molybdenum (Mo) (Im-3m, no. 229), free-standing 1.12 nm thick (110) film, slab of 5 atomic layers, ordered Cl adlayer (7.1 atoms/nm²) on the top surface, 300 K, transport along [1-1-1] by PBEsol on rescaled r²SCAN geometries (remark: not checked against measurements; the adsorbed atoms are so close that they probably repel and overlap) -> Sharvin conductance per unit width with E_F shifted by -0.2 eV 16.1 G₀/nm, Sharvin conductance per unit width with E_F shifted by -0.1 eV 15.1 G₀/nm, Sharvin conductance per unit width with E_F shifted by +0.1 eV 16.2 G₀/nm, Sharvin conductance per unit width with E_F shifted by +0.2 eV 18.0 G₀/nm
tungsten disilicide (WSi2) (I4/mmm, no. 139), free-standing 0.68 nm thick (110) film, slab of 3 atomic layers, ordered O adlayer (5.6 atoms/nm²) on the top surface, 300 K, transport along [1-1-1] by PBEsol on rescaled r²SCAN geometries (remark: not checked against measurements) -> Sharvin conductance per unit width with E_F shifted by -0.2 eV 7.43 G₀/nm, Sharvin conductance per unit width with E_F shifted by -0.1 eV 7.37 G₀/nm, Sharvin conductance per unit width with E_F shifted by +0.1 eV 4.59 G₀/nm, Sharvin conductance per unit width with E_F shifted by +0.2 eV 3.90 G₀/nm
ruthenium monosilicide (RuSi) (Pm-3m, no. 221), free-standing 1.02 nm thick (100) film, 7 atomic layers, Si-terminated on both sides, T = 300 K, transport along [011] by r²SCAN (remark: not checked against measurements; magnetic here, unlike the bulk, perhaps spuriously; functionals differ widely on its moments) -> Sharvin conductance per unit width with E_F shifted by -0.2 eV 8.05 G₀/nm, Sharvin conductance per unit width with E_F shifted by -0.1 eV 7.38 G₀/nm, Sharvin conductance per unit width with E_F shifted by +0.1 eV 7.73 G₀/nm, Sharvin conductance per unit width with E_F shifted by +0.2 eV 8.37 G₀/nm
CoSi (P213), free-standing 0.44 nm thick (100) film, 8 atomic layers, both faces Co/Si-terminated and cut 1.32 Å above the next Co/Si layer, 300 K, current along the less conductive in-plane <100> axis by PBEsol on rescaled r²SCAN geometries (remark: not checked against measurements; functionals differ widely on its moments) -> ballistic Landauer conductance per width 3.20 G₀/nm, Sharvin conductance per unit area 0.566 ×10¹⁵ S/m², bulk-normalized ballistic conductance per area 7.48, electrical conductivity normalized to the bulk value for the same constant relaxation time 8.18, majority-spin ballistic conductance fraction G_maj/(G_maj + G_min) 45 %
Ru2Si (Pnma, no. 62), free-standing 0.99 nm thick (001) film, 16-atomic-layer slab, both surfaces Si-terminated, unrelaxed spacing of 0.24 Å to the subsurface Ru layer, T = 300 K, transport along [100] by r²SCAN (remark: not checked against measurements) -> ballistic Landauer conductance per width 5.11 G₀/nm, Sharvin conductance per unit area 0.401 ×10¹⁵ S/m², bulk-normalized ballistic conductance per area 0.801, electrical conductivity normalized to the bulk value for the same constant relaxation time 0.698
nickel monoaluminide (NiAl) (Pm-3m, no. 221), free-standing 3.06 nm thick (111) film, 37 atomic layers, Al-terminated on both sides, T = 300 K, transport along [1-21] by RPBE on rescaled r²SCAN geometries (remark: not checked against measurements) -> ballistic Landauer conductance per width 28.8 G₀/nm, Sharvin conductance per unit area 0.716 ×10¹⁵ S/m², bulk-normalized ballistic conductance per area 0.706, electrical conductivity normalized to the bulk value for the same constant relaxation time 0.599
iridium (Ir) (Fm-3m, no. 225), free-standing 0.77 nm thick (100) film, slab of 4 atomic layers, ordered N adlayer (6.7 atoms/nm²) on the top surface, 300 K, transport along [011] by PBEsol on rescaled r²SCAN geometries (remark: not checked against measurements) -> ballistic Landauer conductance per width 11.5 G₀/nm, Sharvin conductance per unit area 1.16 ×10¹⁵ S/m², bulk-normalized ballistic conductance per area 0.568, electrical conductivity normalized to the bulk value for the same constant relaxation time 0.392, ballistic conductance normalized to the clean-film value in the same crystallographic direction 0.517
palladium silicide (Pd2Si) (P-62m, no. 189), free-standing 0.32 nm thick (11-20) film, 5 atomic layers thick, different top and bottom surfaces, top Pd-terminated and truncated 0.44 Å above the next Pd layer down, conduction along [0001] at 300 K by RPBE on rescaled r²SCAN geometries (remark: not checked against measurements) -> Sharvin conductance per unit width with E_F shifted by -0.2 eV 2.66 G₀/nm, Sharvin conductance per unit width with E_F shifted by -0.1 eV 2.37 G₀/nm, Sharvin conductance per unit width with E_F shifted by +0.1 eV 1.77 G₀/nm, Sharvin conductance per unit width with E_F shifted by +0.2 eV 2.15 G₀/nm
molybdenum disilicide (MoSi2) (I4/mmm, no. 139), free-standing 0.68 nm thick (110) film, slab of 3 atomic layers, ordered N adlayer (5.6 atoms/nm²) on the top surface, 300 K, transport along [1-10] by RPBE on rescaled r²SCAN geometries (remark: not checked against measurements) -> ballistic Landauer conductance per width 3.34 G₀/nm, Sharvin conductance per unit area 0.377 ×10¹⁵ S/m², bulk-normalized ballistic conductance per area 3.26, electrical conductivity normalized to the bulk value for the same constant relaxation time 2.23, ballistic conductance normalized to the clean-film value in the same crystallographic direction 0.599
platinum silicide (PtSi) (Pnma, no. 62), free-standing 1.12 nm thick (100) film, 16-atomic-layer slab, both surfaces Si-terminated, unrelaxed spacing of 0.96 Å to the subsurface Pt layer, T = 300 K, transport along [001] by RPBE on rescaled r²SCAN geometries (remark: not checked against measurements) -> Sharvin conductance per unit width with E_F shifted by -0.2 eV 4.09 G₀/nm, Sharvin conductance per unit width with E_F shifted by -0.1 eV 3.54 G₀/nm, Sharvin conductance per unit width with E_F shifted by +0.1 eV 4.47 G₀/nm, Sharvin conductance per unit width with E_F shifted by +0.2 eV 6.41 G₀/nm
cobalt disilicide (CoSi2) (Fm-3m, no. 225), free-standing 1.74 nm thick (111) film, [10-1] transport at 300 K, 17-atomic-layer slab with two Si-terminated surfaces, each cleaved 1.53 Å above the underlying Si layer by PBEsol on rescaled r²SCAN geometries (remark: not checked against measurements) -> Sharvin conductance per unit width with E_F shifted by -0.2 eV 17.9 G₀/nm, Sharvin conductance per unit width with E_F shifted by -0.1 eV 16.6 G₀/nm, Sharvin conductance per unit width with E_F shifted by +0.1 eV 16.1 G₀/nm, Sharvin conductance per unit width with E_F shifted by +0.2 eV 15.2 G₀/nm
tantalum metal (Ta) (Im-3m, no. 229), free-standing 0.7 nm thick (110) film, slab of 3 atomic layers, ordered Cl adlayer (6.5 atoms/nm²) on the top surface, 300 K, transport along [1-1-1] by RPBE on rescaled r²SCAN geometries (remark: not checked against measurements) -> Sharvin conductance per unit width with E_F shifted by -0.2 eV 8.90 G₀/nm, Sharvin conductance per unit width with E_F shifted by -0.1 eV 9.30 G₀/nm, Sharvin conductance per unit width with E_F shifted by +0.1 eV 8.89 G₀/nm, Sharvin conductance per unit width with E_F shifted by +0.2 eV 9.12 G₀/nm